Simulation summary

formula  system  method  remark  result
a-InGaZnO (In:Ga:Zn = 10:1:1)  In atom (bonded to 5 O; 3.75 Å from the defect) at an O vacancy (charge 0; the missing O was bonded to 3 In; nearest metals In at 2.1 Å, In at 2.2 Å, In at 2.8 Å, In at 3.6 Å and In at 3.6 Å)  LAK on r2SCAN geometries  such values missed their lab check, which had only other elements; a learned potential made the glass; it may ionize in a larger cell; includes a lasting rearrangement of the glass  quadrupole coupling C_Q of ¹¹⁵In -164 MHz
amorphous In-Ga oxide (In:Ga = 1:2)  In atom (bonded to 6 O at 2.01 to 2.59 Å), defect-free, quenched sample 3  LAK on r2SCAN geometries  such values missed their lab check, which had only other elements; a learned potential made the glass; the sign means little, as η is near 1  quadrupole coupling C_Q of ¹¹⁵In -231 MHz
a-InZnO (In:Zn = 1:5)  In atom (bonded to 5 O at 2.09 to 2.25 Å), defect-free quenched configuration #3  r2SCAN with semicore states  such values missed their lab check, which had only other elements; a learned potential made the glass; the sign means little, as η is near 1  quadrupole coupling C_Q of ¹¹⁵In 268 MHz
a-InGaO (In:Ga = 2:1)  In atom (bonded to 6 O at 2.16 to 2.24 Å), defect-free quenched configuration #3  LAK on r2SCAN geometries  such values missed their lab check, which had only other elements; a learned potential made the glass  quadrupole coupling C_Q of ¹¹⁵In -63 MHz
a-InGaZnO (In:Ga:Zn = 4:1:1)  In atom (neighbours O at 2.10, 2.12, 2.15 and 2.23 Å; H at 1.84 Å; nearest metal In at 3.17 Å; 1.84 Å from the defect) at an O vacancy holding two H (charge 0; as two H on metals; the missing O was bonded to 3 In and 1 Zn; nearest metals In at 2.2 Å, Zn at 2.2 Å, In at 2.3 Å, In at 2.5 Å and Ga at 3.2 Å)  DFT (r2SCAN)  such values missed their lab check, which had only other elements; a learned potential made the glass  quadrupole coupling C_Q of ¹¹⁵In 306 MHz; field-gradient asymmetry η 0.72
a-InZnO (In:Zn = 5:1)  In atom (bonded to 5 O at 2.06 to 2.29 Å), defect-free quenched configuration #5  r2SCAN with semicore states  such values missed their lab check, which had only other elements; a learned potential made the glass  quadrupole coupling C_Q of ¹¹⁵In 249 MHz
a-InZnO (In:Zn = 2:1)  In atom (bonded to 6 O; 3.58 Å from the defect) at an O vacancy with one H 3.7 Å away (charge -1; as H on metal; the missing O was bonded to 1 In and 2 Zn; the metals nearest to the vacant site are Zn at 1.7 Å, In at 1.8 Å, Zn at 1.8 Å, Zn at 3.0 Å and In at 3.4 Å)  HSE06 on r2SCAN geometries  such values missed their lab check, which had only other elements; a learned potential made the glass; it may ionize in a larger cell; metals trap two of the electrons, and in HSE06 such forms are almost never as stable as charge +1  quadrupole coupling C_Q of ¹¹⁵In -159 MHz
amorphous In-Ga oxide (In:Ga = 3:1)  In atom (bonded to 6 O at 2.09 to 2.36 Å), defect-free, quenched sample 8  r2SCAN with semicore states  such values missed their lab check, which had only other elements; a learned potential made the glass  quadrupole coupling C_Q of ¹¹⁵In -227 MHz
a-InGaZnO (In:Ga:Zn = 3:2:1)  In atom (with a share of the trapped electrons; neighbours O at 2.07, 2.17, 2.20 and 2.27 Å; nearest metal In at 2.79 Å; 2.82 Å from the defect) at interstitial H (charge -1; as a hydroxyl; nearest metals Ga at 2.4 Å, In at 2.8 Å, In at 3.0 Å, In at 3.2 Å and Ga at 3.2 Å)  DFT (r2SCAN)  such values missed their lab check, which had only other elements; a learned potential made the glass; it may ionize in a larger cell; metals trap two of the electrons, and in HSE06 such forms are almost never as stable as charge +1; includes a lasting rearrangement of the glass; the sign means little, as η is near 1  quadrupole coupling C_Q of ¹¹⁵In -342 MHz; field-gradient asymmetry η 0.97
In2O3 with an amorphous structure  In atom (bonded to 6 O; 3.83 Å from the defect) at interstitial H (charge -1; as a hydroxyl; nearest metals In at 2.7 Å, In at 2.8 Å, In at 2.9 Å, In at 3.2 Å and In at 3.7 Å)  DFT (r2SCAN)  such values missed their lab check, which had only other elements; a learned potential made the glass; metals trap two of the electrons, and in HSE06 such forms are almost never as stable as charge +1; the sign means little, as η is near 1  quadrupole coupling C_Q of ¹¹⁵In 239 MHz; field-gradient asymmetry η 0.96
amorphous InGaZnO4 of low density (4.75 g/cm³)  In atom (bonded to 5 O; to 6 O without the defect; 2.41 Å from the defect) at an O vacancy with one H 4.3 Å away (charge +1; as H on metal; the missing O was bonded to 2 In and 1 Ga; the metals nearest to the vacant site are Ga at 1.9 Å, In at 2.4 Å, In at 2.9 Å, Zn at 3.3 Å and Zn at 4.0 Å)  HSE06 on r2SCAN geometries  such values missed their lab check, which had only other elements; a learned potential made the glass  quadrupole coupling C_Q of ¹¹⁵In 221 MHz
a-InGaO (In:Ga = 1:1)  In atom (bonded to 6 O; to 5 O without the defect; 3.87 Å from the defect) at interstitial H (charge -1; as H on metal; nearest metals Ga at 1.8 Å, In at 1.9 Å, In at 3.0 Å, In at 3.6 Å and In at 3.7 Å)  DFT (r2SCAN)  such values missed their lab check, which had only other elements; a learned potential made the glass; usually not the lowest form at this charge; includes a lasting rearrangement of the glass  quadrupole coupling C_Q of ¹¹⁵In 155 MHz; field-gradient asymmetry η 0.59